First-principles data

Task: estimate the TASK on r2SCAN geometries result for the shifted antiphase boundary on (110) in GaP (F-43m) (after sliding sideways from the ideal structure, repeated every 29 Å) (remark: not checked against measurements).
Answer: calculated bandgap narrowing 0.404 eV, valence-band offset relative to the perfect crystal (positive when the edge is higher) 0.182 eV and CBM shift relative to the perfect crystal -0.222 eV

Q: What does LAK on r2SCAN geometries give for an O atom (bonded to 1 In, 1 Ga and 2 Zn; 2.76 Å from the defect) at an O vacancy (charge 0; the missing O was bonded to 1 In, 1 Ga and 2 Zn; nearest metals In at 1.7 Å, Zn at 1.9 Å, Zn at 2.1 Å, Ga at 2.6 Å and In at 3.3 Å) in InGaZnO4 with an amorphous structure (remark: such values missed their lab check; a learned potential made the glass)?
A: The ¹⁷O NMR quadrupolar coupling parameter C_Q is -3.41 MHz.

Q: What does rev-vdW-DF2//r2SCAN+rVV10 give for the reaction N2H4 → NH2* + NH2* (dissociative adsorption) on clean Mo(110) (cell cross-section 1.12 nm² parallel to the surface) (remark: r2SCAN+rVV10 missed its lab check on barriers)?
A: The activation energy from the adsorbed state is 0.28 eV, the TS energy vs. separated reactants is -1.45 eV and the reverse reaction barrier is 2.88 eV.

Task: estimate the PBEsol ΔSCF on r2SCAN+rVV10 geometries result for a Hf atom (in C6H20Hf2N3O3; bonded to 2 O and 3 N) of the adsorbed product of the step Hf-O-H* + Hf(NMe2)4 → Hf-O-Hf(NMe2)3* + HNMe2 (earlier: HfCl4 binds at O-H and loses Cl as HCl, then H2O replaces the grafted group's Cl with OH, releasing HCl (three times)) on α-cristobalite SiO2(101) with 4.9 Q³ silanols/nm² (coverage = 0.61/nm2) (remark: not checked against measurements; the product may have lower forms; less sure for a transition metal in a compound).
Answer: Hf 4f7/2 CLS (reference: Hf bonded to 4 N in gas-phase TDMAHf) 0.51 eV